At the HSE06-D3(BJ) on r²SCAN+rVV10 geometries level, a single Cl₂ molecule on suspended graphene with one H-terminated nanopore (ten atoms of two adjacent rings missing, one H on each of 8 rim atoms) (remark: r2SCAN+rVV10 missed its lab check on the few such cases measured; Cl comes free of the sheet; one such state, which may not be the lowest) shows an energy relative to the free gas (dissociated) of -0.93 eV.

At the RPBE-D3(0) on r²SCAN+rVV10 geometries level, one Ar atom on free-standing pristine monolayer 1H-WS2 (remark: r2SCAN+rVV10 missed its lab check on the few such cases measured; partly strain, at r2SCAN+rVV10's lattice constant) shows an energy relative to the free gas (at the transition state for passing through) of 14.66 eV and a barrier to pass through the sheet from its physisorption well of 14.77 eV.

At the RPBE-D3(0) on r²SCAN+rVV10 geometries level, one Ne atom on free-standing monolayer 1T-HfS2 with one S vacancy in the upper face (remark: r2SCAN+rVV10 missed its lab check on the few such cases measured; partly strain, at r2SCAN+rVV10's lattice constant) shows an energy relative to the free gas (at the transition state for passing through) of 3.83 eV and a barrier to pass through the sheet from its physisorption well on the upper side of 3.90 eV.

At the RPBE-D3(0) on r²SCAN+rVV10 geometries level, one Xe atom on free-standing monolayer h-BN with a four-atom hole (one N and its three neighbours) whose 6 rim atoms are replaced by O (remark: r2SCAN+rVV10 missed its lab check on the few such cases measured; partly strain, at r2SCAN+rVV10's lattice constant) shows an energy relative to the free gas (at the transition state for passing through) of 3.35 eV and a barrier to pass through the sheet from its physisorption well of 3.50 eV.

According to HSE06-D3(BJ) on r²SCAN+rVV10 geometries, atomic helium (one atom) on free-standing pristine ML 1H-MoS₂ (remark: r2SCAN+rVV10 missed its lab check on the few such cases measured; partly strain, at r2SCAN+rVV10's lattice constant) has an energy relative to the free gas (at the transition state for passing through) of 5.29 eV and a barrier to pass through the sheet from its physisorption well of 5.31 eV.

At the rev-vdW-DF2 on r²SCAN+rVV10 geometries level, one Cl₂ molecule on a freestanding h-BN monolayer with one hydrogen-passivated nanopore (a six-atom hexagon removed, 6 rim atoms, one H per rim atom) (remark: r2SCAN+rVV10 missed its lab check on the few such cases measured; bonds of the sheet break open; the molecule pulls one of the sheet's atoms from its place; HCl comes free of the sheet; one such state, which may not be the lowest) shows an energy relative to the free gas (dissociated) of -2.46 eV.

At the HSE06-D3(BJ) on r²SCAN+rVV10 geometries level, one He atom on free-standing graphene with a Stone-Wales defect (remark: r2SCAN+rVV10 missed its lab check on the few such cases measured; partly strain, at r2SCAN+rVV10's lattice constant) shows an energy relative to the free gas (at the transition state for passing through) of 5.47 eV and a barrier to pass through the sheet from its physisorption well of 5.49 eV.

At the RPBE-D3(0) on r²SCAN+rVV10 geometries level, a single H₂ molecule on pristine unsupported hexagonal BL SiO₂ (remark: r2SCAN+rVV10 missed its lab check on the few such cases measured; partly strain, at r2SCAN+rVV10's lattice constant) shows an energy relative to the free gas (at the transition state for passing through) of 0.173 eV, a barrier to pass through the sheet from its physisorption well of 0.253 eV and a barrier from its well within the opening to the highest point of its way through of 0.277 eV.

At the HSE06-D3(BJ) on r²SCAN+rVV10 geometries level, one He atom on free-standing monolayer h-BN with a four-atom hole (one N and its three neighbours) whose 6 rim atoms each carry one H (remark: r2SCAN+rVV10 missed its lab check on the few such cases measured; partly strain, at r2SCAN+rVV10's lattice constant) shows an energy relative to the free gas (at the transition state for passing through) of 0.237 eV and a barrier to pass through the sheet from its physisorption well of 0.265 eV.

At the r²SCAN+rVV10 level, one Ar atom on free-standing graphene with a single C vacancy (remark: r2SCAN+rVV10 missed its lab check on the few such cases measured) shows an energy relative to the free gas (at the transition state for passing through) of 9.07 eV, an adsorption energy (in its physisorption well, negative if bound) of -0.101 eV and a barrier to pass through the sheet from its physisorption well of 9.17 eV.

At the rev-vdW-DF2 on r²SCAN+rVV10 geometries level, one Xe atom on free-standing graphene with a six-atom hole (one ring) whose 6 rim atoms each carry one H (remark: r2SCAN+rVV10 missed its lab check on the few such cases measured; partly strain, at r2SCAN+rVV10's lattice constant) shows an energy relative to the free gas (at the transition state for passing through) of 3.88 eV and a barrier to pass through the sheet from its physisorption well of 4.06 eV.

At the r²SCAN+rVV10 level, one Ne atom on free-standing graphene with a divacancy whose 4 rim atoms are replaced by O (remark: r2SCAN+rVV10 missed its lab check on the few such cases measured) shows an energy relative to the free gas (at the transition state for passing through) of 2.59 eV, an adsorption energy (in its physisorption well, negative if bound) of -0.075 eV and a barrier to pass through the sheet from its physisorption well of 2.66 eV.

According to r²SCAN+rVV10, one H2O molecule on free-standing monolayer 1H-WSe2 with two Se vacancies, one in each face and as close as they can be (remark: r2SCAN+rVV10 missed its lab check on the few such cases measured; one such state, which may not be the lowest) has an energy relative to the free gas (dissociated and chemisorbed) of -2.26 eV.